[r2SCAN] Cu [Fm3̄m], pair of substitutional Ag and S atoms on the Cu sublattice, supercell of 108 sites, pair 2.79 Å apart on sites 2.53 Å apart, no host atom adjacent to both (remark: this method missed its lab check on indium's pairs in Cu and Ag): Eb (positive if bound) = 0.045 eV
[r2SCAN] Co [Fm3̄m], Mn_Co–F_Co pair (with F off-center), 108-site cell, d_pair = 4.25 Å, site-to-site distance 3.51 Å, no host neighbors in common, CN(F–Co) = 4 (remark: this method missed its lab check on indium's pairs in Cu and Ag; r2SCAN overstates cobalt's moment; may include binding to the vacancy beside F): Eb (positive if bound) = -0.019 eV